TiRuIr₆ (space group P4/mmm, tetragonal) by vdW-DF => density of states within about 0.2 eV of the Fermi level 0.939 states/eV per atom
Li₇Sb (space group P-6m2, hexagonal) by LDA => density of states within about 0.2 eV of the Fermi level 0.319 states/eV per atom
CaZnO₂ (space group P4/mmm, tetragonal) by r²SCAN+SOC => density of states within about 0.2 eV of the Fermi level 0.044 states/eV per atom
LaPdSi (space group P-6m2, hexagonal) by GGA-PBEsol => density of states within about 0.2 eV of the Fermi level 0.807 states/eV per atom, mean Fermi velocity 3.566 10⁵ m/s, shear modulus (Hill average) 23.31 GPa, Young's modulus (Hill average) 64.80 GPa, elastic constant C11 153.0 GPa, elastic constant C12 100.8 GPa
Au₃Cu₅ (space group Cmmm, orthorhombic), +2.4% (001) biaxial strain, out-of-plane dimension fixed by r²SCAN => density of states within about 0.2 eV of the Fermi level 0.285 states/eV per atom, energy relative to the unstrained cell 15.31 meV/atom, mean in-plane stress, positive in tension 6.891 GPa
In3GaPSb3 (space group R3m), at 0.5 GPa by GGA-PBEsol => density of states within about 0.2 eV of the Fermi level 0.045 states/eV per atom
YZrZn₂ (space group Fm-3m, cubic) by r²SCAN => density of states within about 0.2 eV of the Fermi level 0.937 states/eV per atom, mean Fermi velocity 2.589 10⁵ m/s, Drude plasma energy (mean over directions) 3.208 eV, resistivity times mean free path, ρλ (mean over directions) 15.26 10⁻¹⁶ Ω m²
WAlB4 (space group P6/mmm) by MS-PBEl => density of states within about 0.2 eV of the Fermi level 0.345 states/eV per atom
Ga4N3As (space group P3m1), +3% biaxial strain in the (10-10) plane by HSE06 => density of states within about 0.2 eV of the Fermi level 0.087 states/eV per atom
TiV₂Au (space group F-43m, cubic) by vdW-DF-cx => density of states within about 0.2 eV of the Fermi level 1.257 states/eV per atom, mean Fermi velocity 2.199 10⁵ m/s
IrPtCu2Al4 (space group P3m1) by r²SCAN => density of states within about 0.2 eV of the Fermi level 0.271 states/eV per atom
LaPdCuZn (space group R3m, rhombohedral), (11-20) biaxial strain, ε = -3.6% by optB88-vdW => density of states within about 0.2 eV of the Fermi level 0.540 states/eV per atom, mean Fermi velocity 5.224 10⁵ m/s, mean in-plane stress, positive in tension -4.846 GPa
WPd6Zn (space group P4/mmm) by HSE06 => density of states within about 0.2 eV of the Fermi level 0.230 states/eV per atom
PtCu2 (space group C2/m) by r²SCAN+rVV10 => density of states within about 0.2 eV of the Fermi level 0.446 states/eV per atom
HfAuCu₄ (space group F-43m, cubic), at 8 GPa by r²SCAN => density of states within about 0.2 eV of the Fermi level 0.492 states/eV per atom
Hf₃Mo₂Pd (space group P4/mmm, tetragonal) by r²SCAN-L => density of states within about 0.2 eV of the Fermi level 0.972 states/eV per atom